crystal & system & functional & remark & zero-point energy difference (gas − solid) [kJ/mol] \\
\hline
solid Gd(C12H22NO2)3 (C12H22NO2 has SMILES CCC(C=C([O-])C(C)(C)C)=NCCOC) & molecular crystal, space group P$\bar{1}$, Z = 2 in the primitive cell, hypothetical structure based on the Nd analogue & rev-vdW-DF2 & this method missed its lab check on differences between like compounds & -0.8 \\
the sublimation 1/3 Ag3(C5HF6N2)3(s) → AgC5F6HN2(g) (C5HF6N2 has SMILES FC(F)(F)c1cc(C(F)(F)F)[n-]n1) & molecular crystal, space group P-1, 2 formula units per primitive cell, an ordered model of a disordered crystal & rev-vdW-DF2 & this method missed its lab check on differences between like compounds & -6.0 \\
sublimation Cd2(C7H14NS2)4(s) → Cd2(C7H14NS2)4(g) (C7H14NS2 has SMILES CC(C)N(C(=S)[S-])C(C)C) & P21/c phase, molecular solid, 2 formula units in each primitive cell & rev-vdW-DF2 & this method missed its lab check on differences between like compounds & -4.1 \\
solid Ca(C9H10BN6)2 (C9H10BN6 has SMILES c1cnn([BH-](n2cccn2)n2cccn2)c1) & molecular crystal, space group P21/c, Z = 4 in the primitive cell, hypothetical structure based on the Sr analogue & rev-vdW-DF2 & this method missed its lab check on differences between like compounds & -5.7 \\